With PBE, we obtain for UNb2B6 (space group P6/mmm) a D$_{calc}$ of 9.13 g/cm³, a ΔE vs. competing phases of -68 meV atom⁻¹, an E$_{coh}$ of 7.17 eV atom⁻¹ and a DOS at the Fermi level of 0.52 per eV per atom.

Calculations on ZnBe4O5 (space group I-4) with r2SCAN yield a D$_{calc}$ of 3.93 g/cm³, a ΔE vs. competing phases of 58 meV atom⁻¹ and an E$_{coh}$ of 5.74 eV atom⁻¹.

With r2SCAN+rVV10, we obtain for Pb2Zn3F12 (space group R-3) a D$_{calc}$ of 5.73 g/cm³ and an E$_{coh}$ of 3.68 eV atom⁻¹.

Calculations on monoclinic Na$_2$AgAuS$_2$ (space group C2/c) with r2SCAN yield a D$_{calc}$ of 5.02 g/cm³, a ΔE vs. competing phases of 1 meV atom⁻¹ and an E$_{coh}$ of 3.16 eV atom⁻¹.

Calculations on ZnV2O4 (space group Fd-3m) with PBE yield a D$_{calc}$ of 5.15 g/cm³, a ΔE vs. competing phases of -7 meV atom⁻¹ and an E$_{coh}$ of 5.53 eV atom⁻¹. When it is measured, the density is 5.17 g/cm³ (spinel, X-ray density).

With r2SCAN, we obtain for tetragonal Sr$_2$MnRuGe$_2$ (space group P4/nmm) a D$_{calc}$ of 5.59 g/cm³, a ΔE vs. competing phases of 1 meV atom⁻¹, an E$_{coh}$ of 4.03 eV atom⁻¹ and a DOS at the Fermi level of 0.15 per eV per atom.

With r2SCAN, we obtain for GdZrTeI5 (space group P1) a D$_{calc}$ of 4.88 g/cm³, a ΔE vs. competing phases of 55 meV atom⁻¹ and an E$_{coh}$ of 3.58 eV atom⁻¹.

With r2SCAN, we obtain for Sb2O5 (space group P-1) a D$_{calc}$ of 4.95 g/cm³ and an E$_{coh}$ of 4.04 eV atom⁻¹. Measurements on Sb2O5 (C2/c) find a density of 6.7 g/cm³ and a cohesive energy of 4.2 eV per atom.

With r2SCAN, we obtain for tetragonal RbMn$_2$P$_2$ (space group I4/mmm) a D$_{calc}$ of 3.81 g/cm³, a ΔE vs. competing phases of -61 meV atom⁻¹, an E$_{coh}$ of 3.47 eV atom⁻¹ and a DOS at the Fermi level of 0.46 per eV per atom.

Calculations on MgOsGe2 (space group P42/mnm) with r2SCAN yield a D$_{calc}$ of 8.40 g/cm³, a ΔE vs. competing phases of 139 meV atom⁻¹ and an E$_{coh}$ of 4.42 eV atom⁻¹.

Calculations on Fe2(PO4)F3 (space group Ima2) with PBE yield a D$_{calc}$ of 2.65 g/cm³ and an E$_{coh}$ of 4.87 eV atom⁻¹.

With PBE, we obtain for cubic Ca$_3$Pb (space group Pm$\bar{3}$m) a D$_{calc}$ of 4.15 g/cm³, an E$_{coh}$ of 2.55 eV atom⁻¹ and a DOS at the Fermi level of 0.28 per eV per atom.

With r2SCAN+U, we obtain for rhombohedral Li$_4$Fe$_3$AlO$_8$ (space group R$\bar{3}$m) a D$_{calc}$ of 4.11 g/cm³.

With r2SCAN, we obtain for tetragonal FeNiAs (space group P4/nmm) a D$_{calc}$ of 8.13 g/cm³, a ΔE vs. competing phases of 71 meV atom⁻¹ and a DOS at the Fermi level of 0.69 per eV per atom.

With PBE, we obtain for cubic LiSc$_2$Al (space group Fm$\bar{3}$m) a D$_{calc}$ of 2.56 g/cm³, a ΔE vs. competing phases of 31 meV atom⁻¹, an E$_{coh}$ of 3.55 eV atom⁻¹ and a DOS at the Fermi level of 0.95 per eV per atom.

Calculations on cubic U$_2$Ni$_{21}$B$_6$ (space group Fm$\bar{3}$m) with r2SCAN yield a D$_{calc}$ of 10.04 g/cm³, a ΔE vs. competing phases of -23 meV atom⁻¹, an E$_{coh}$ of 5.33 eV atom⁻¹ and a DOS at the Fermi level of 0.77 per eV per atom.

Calculations on La2SnTe3 (space group Pccm) with HSEsol yield a D$_{calc}$ of 7.09 g/cm³ and a ΔE vs. competing phases of 81 meV atom⁻¹.

With PBE, we obtain for cubic LiRhP (space group F$\bar{4}$3m) a D$_{calc}$ of 5.58 g/cm³, a ΔE vs. competing phases of 133 meV atom⁻¹, an E$_{coh}$ of 4.22 eV atom⁻¹ and a DOS at the Fermi level of 0.49 per eV per atom.

With r2SCAN+U, we obtain for rhombohedral LaYNi$_2$O$_6$ (space group R3) a D$_{calc}$ of 6.65 g/cm³ and a ΔE vs. competing phases of 27 meV atom⁻¹.

Calculations on orthorhombic NbRuSi (space group Ima2) with PBE yield a D$_{calc}$ of 8.29 g/cm³, a ΔE vs. competing phases of 12 meV atom⁻¹, an E$_{coh}$ of 6.77 eV atom⁻¹ and a DOS at the Fermi level of 0.71 per eV per atom.

Calculations on cubic Sr$_2$CoNbO$_6$ (space group Fm$\bar{3}$m) with r2SCAN yield a D$_{calc}$ of 6.01 g/cm³, a ΔE vs. competing phases of -18 meV atom⁻¹ and an E$_{coh}$ of 5.94 eV atom⁻¹.

With r2SCAN, we obtain for Hf2TaN3 (space group P63/mmc) a D$_{calc}$ of 14.31 g/cm³, an E$_{coh}$ of 7.47 eV atom⁻¹ and a DOS at the Fermi level of 0.19 per eV per atom.

Calculations on tetragonal NiPdHg$_4$ (space group P4/mmm) with r2SCAN yield a D$_{calc}$ of 12.84 g/cm³, an E$_{coh}$ of 1.81 eV atom⁻¹ and a DOS at the Fermi level of 0.55 per eV per atom.

Calculations on triclinic BeIn$_2$I$_6$ (space group P1) with PBEsol yield a D$_{calc}$ of 4.65 g/cm³.